[r2SCAN] CsCl-type LiAu, (1+1) SL: density = 11.44 g/cm^3, mean distance to the closest neighbouring atom = 2.679 Å, lattice parameter a = 3.093 Å, mean bond length at the Li site for 8-fold coordination = 2.679 Å, mean bond length at the Au site for 8-fold coordination = 2.679 Å
[PBEsol] TiWP in Pmmn: density = 9.964 g/cm^3, mean distance to the closest neighbouring atom = 2.460 Å, lattice parameter a = 3.252 Å, unit-cell edge length b = 4.040 Å, c lattice constant = 6.664 Å, ⟨d_NN⟩ (W site, 8-fold coordination) = 2.609 Å
[r2SCAN] tetragonal ordered Cd0.25Hg0.25Zn0.5Se in P-42m: density = 6.118 g/cm^3, mean distance to the closest neighbouring atom = 2.517 Å, lattice parameter a = 5.869 Å, c lattice constant = 5.985 Å, ⟨d_NN⟩ (Se site, 4-fold coordination) = 2.561 Å
[HSE06] monoclinic Ag2ZnSiS2Te2 in C2: density = 5.180 g/cm^3, mean distance to the closest neighbouring atom = 2.381 Å, lattice parameter a = 13.69 Å, unit-cell edge length b = 5.699 Å, c lattice constant = 5.620 Å, lattice angle β of the conventional cell = 113.2 °
[r2SCAN] tetragonal ordered MgHf0.5Zr0.5Pt2 in P4/mmm: density = 13.30 g/cm^3, mean distance to the closest neighbouring atom = 2.808 Å, lattice parameter a = 4.568 Å, c lattice constant = 6.571 Å, ⟨d_NN⟩ (Pt site, 8-fold coordination) = 2.814 Å
[r2SCAN] monoclinic NiCo5 intermetallic in P2/m: density = 9.129 g/cm^3, mean distance to the closest neighbouring atom = 2.466 Å, lattice parameter a = 4.297 Å, unit-cell edge length b = 2.467 Å, c lattice constant = 6.063 Å, lattice angle β of the conventional cell = 90.16 °
[r2SCAN] trigonal sodium lithium titanium fluoride (NaLiTiF6) in P312: density = 3.110 g/cm^3, mean distance to the closest neighbouring atom = 1.939 Å, lattice parameter a = 5.098 Å, c lattice constant = 4.549 Å, mean bond length at the Li site for 6-fold coordination = 2.077 Å, mean bond length at the Na site for 6-fold coordination = 2.223 Å
[r2SCAN] rhombohedral cadmium oxide (CdO) in R3m: density = 6.546 g/cm^3, mean distance to the closest neighbouring atom = 2.192 Å, lattice parameter a = 3.628 Å, c lattice constant = 42.86 Å, ⟨d_NN⟩ (Cd site, 4-fold coordination) = 2.197 Å; vs experimental value: CdO (Fm-3m): density 8.15 g/cm³ (293 K, crystalline)
[r2SCAN] cubic CrNi5 intermetallic in F-43m (remark: not the ground state): density = 8.248 g/cm^3, mean distance to the closest neighbouring atom = 2.434 Å, lattice parameter a = 6.528 Å, ⟨d_NN⟩ (Cr site, 16-fold coordination) = 2.737 Å
[r2SCAN] tetragonal TlInSeI6 in I-4: density = 5.467 g/cm^3, mean distance to the closest neighbouring atom = 3.012 Å, lattice parameter a = 7.691 Å, c lattice constant = 11.91 Å, I-site bond distance averaged over the first neighbor shell = 2.829 Å
[r2SCAN] orthorhombic cesium palladium oxide (Cs2PdO2) in Cmc21: density = 6.449 g/cm^3, mean distance to the closest neighbouring atom = 2.441 Å, lattice parameter a = 3.334 Å, unit-cell edge length b = 11.46 Å, c lattice constant = 10.90 Å, Cs-site bond distance averaged over the first neighbor shell = 2.975 Å
[PBEsol] trigonal Ga3P2As in P3m1: density = 4.573 g/cm^3, mean distance to the closest neighbouring atom = 2.369 Å, lattice parameter a = 3.898 Å, c lattice constant = 9.548 Å, ⟨d_NN⟩ (Ga site, 4-fold coordination) = 2.387 Å
[r2SCAN] rhombohedral platinum mercury fluoride (PtHgF6) in R-3: density = 7.485 g/cm^3, mean distance to the closest neighbouring atom = 1.989 Å, lattice parameter a = 5.127 Å, c lattice constant = 14.90 Å, ⟨d_NN⟩ (Pt site, 6-fold coordination) = 1.943 Å; vs experimental value: density 7.55 g/cm³ (LiSbF6 type, powder), a = 5.13, c = 14.81 Å (LiSbF6 type, powder)
[PBEsol] tetragonal ordered InSb0.5As0.5 in P-4m2: density = 5.643 g/cm^3, mean distance to the closest neighbouring atom = 2.716 Å, lattice parameter a = 4.468 Å, c lattice constant = 12.57 Å, ⟨d_NN⟩ (Sb site, 4-fold coordination) = 2.796 Å
[r2SCAN] hexagonal nickel antimonide (Ni3Sb) in P63/mmc: density = 9.844 g/cm^3, mean distance to the closest neighbouring atom = 2.566 Å, lattice parameter a = 5.234 Å, c lattice constant = 4.236 Å, mean bond length at the Sb site for 12-fold coordination = 2.621 Å
[PBEsol] monoclinic Ga6Sb3SeS2 in C2/m: density = 6.194 g/cm^3, mean distance to the closest neighbouring atom = 2.685 Å, lattice parameter a = 6.600 Å, unit-cell edge length b = 11.39 Å, c lattice constant = 6.965 Å, lattice angle β of the conventional cell = 108.5 °
[r2SCAN] Ti2WAl3 in Cmmm: density = 6.389 g/cm^3, mean distance to the closest neighbouring atom = 2.707 Å, lattice parameter a = 4.046 Å, unit-cell edge length b = 11.06 Å, c lattice constant = 4.186 Å, ⟨d_NN⟩ (W site, 12-fold coordination) = 2.793 Å
[PBEsol] rhombohedral CdGaSbTe in R3m: density = 5.733 g/cm^3, mean distance to the closest neighbouring atom = 2.694 Å, lattice parameter a = 4.422 Å, c lattice constant = 22.14 Å, ⟨d_NN⟩ (Te site, 4-fold coordination) = 2.762 Å
[r2SCAN] Pt4Pd3Si in I4/mmm: density = 15.91 g/cm^3, mean distance to the closest neighbouring atom = 2.689 Å, lattice parameter a = 3.947 Å, c lattice constant = 15.11 Å, ⟨d_NN⟩ (Si site, 12-fold coordination) = 2.702 Å
[r2SCAN] LaGe2Al2 in I4/mmm: density = 5.448 g/cm^3, mean distance to the closest neighbouring atom = 2.718 Å, lattice parameter a = 4.102 Å, c lattice constant = 12.25 Å, ⟨d_NN⟩ (Ge site, 5-fold coordination) = 2.663 Å
[r2SCAN] cubic tin tantalum fluoride (SnTaF6) in Fm-3m: density = 4.031 g/cm^3, mean distance to the closest neighbouring atom = 2.025 Å, lattice parameter a = 8.800 Å
[r2SCAN] tetragonal ordered Cs0.5Rb0.5I in P4/mmm: density = 4.230 g/cm^3, mean distance to the closest neighbouring atom = 3.896 Å, lattice parameter a = 4.520 Å, c lattice constant = 9.074 Å, ⟨d_NN⟩ (I site, 14-fold coordination) = 4.179 Å
[r2SCAN] trigonal Ti4CAs2N in P-3m1: density = 5.844 g/cm^3, mean distance to the closest neighbouring atom = 2.265 Å, lattice parameter a = 3.201 Å, c lattice constant = 11.76 Å, ⟨d_NN⟩ (As site, 12-fold coordination) = 2.902 Å
[HSE06] cubic ordered Sc0.75Al0.25N in Pm-3m, +1.5% equibiaxial strain in (001): density = 4.129 g/cm^3, mean distance to the closest neighbouring atom = 2.186 Å, smallest first-neighbour distance of nitrogen = 2.186 Å, first-shell N bond distance (max.) = 2.238 Å, lattice strain Δd/d_0 of the (001) planes = -0.876 %
[HSE06] rhombohedral ordered Sr0.5Ca0.5CO3 in R-3: density = 3.062 g/cm^3, mean distance to the closest neighbouring atom = 1.519 Å, lattice parameter a = 5.119 Å, c lattice constant = 17.75 Å, mean bond length at the Ca site for 6-fold coordination = 2.356 Å, mean bond length at the Sr site for 6-fold coordination = 2.549 Å
[PBEsol] AlHBr in Immm: density = 2.796 g/cm^3, mean distance to the closest neighbouring atom = 2.086 Å, lattice parameter a = 3.921 Å, unit-cell edge length b = 4.630 Å, c lattice constant = 14.12 Å, ⟨d_NN⟩ (Al site, 9-fold coordination) = 3.015 Å
[r2SCAN] cubic MgHfAgZn intermetallic in F-43m: density = 8.728 g/cm^3, mean distance to the closest neighbouring atom = 2.853 Å, lattice parameter a = 6.590 Å, ⟨d_NN⟩ (Ag site, 8-fold coordination) = 2.853 Å
[HSE06] BeAg2SnTeSe3 in P1: density = 5.657 g/cm^3, mean distance to the closest neighbouring atom = 2.413 Å, lattice parameter a = 6.034 Å, unit-cell edge length b = 6.155 Å, c lattice constant = 6.993 Å, mean nearest-neighbour (NN) separation for selenium = 2.241 Å
[PBEsol] monoclinic InAl3N3Sb in Pm: density = 4.830 g/cm^3, mean distance to the closest neighbouring atom = 2.005 Å, lattice parameter a = 6.112 Å, unit-cell edge length b = 3.251 Å, c lattice constant = 6.222 Å, lattice angle β of the conventional cell = 91.12 °
[PBEsol] MnCo4Cd2In in Pmmm: density = 9.610 g/cm^3, mean distance to the closest neighbouring atom = 2.526 Å, lattice parameter a = 2.987 Å, unit-cell edge length b = 4.254 Å, c lattice constant = 8.570 Å, ⟨d_NN⟩ (Cd site, 14-fold coordination) = 2.780 Å
[r2SCAN] rhombohedral Zn3Al5 intermetallic in R-3m: density = 4.439 g/cm^3, mean distance to the closest neighbouring atom = 2.767 Å, lattice parameter a = 5.659 Å, c lattice constant = 13.40 Å, ⟨d_NN⟩ (Al site, 6-fold coordination) = 2.767 Å
[r2SCAN] orthorhombic potassium sodium silver telluride (K3NaAg2Te3) in Amm2: density = 4.537 g/cm^3, mean distance to the closest neighbouring atom = 3.144 Å, lattice parameter a = 5.142 Å, unit-cell edge length b = 13.02 Å, c lattice constant = 8.078 Å, mean bond length at the Na site for 12-fold coordination = 3.550 Å